formula & symmetry & system & method & result \\
\hline
BeHg$_{3}$S$_{4}$ & P$\bar{4}$3m & - & r2SCAN & lattice constant a 5.654 Å; density 6.788 g/cm³; mean distance to the nearest neighbour 2.302 Å; mean distance from Hg to its 4 nearest neighbours 2.566 Å \\
Sc7Ge2Te2 & Imm2 & neutral Ge interstitial, 33-atom cell & PBEsol & density of states within about 0.4 eV of the Fermi level 0.952 states/eV per atom \\